Formula & Space group & Case & Functional & Volume per atom [Å3/atom] \\
\hline
orthorhombic Zr$_2$PtNi & Amm2 & (001) in-plane biaxial strain of +0.75% & GGA-PBEsol & 17.7 \\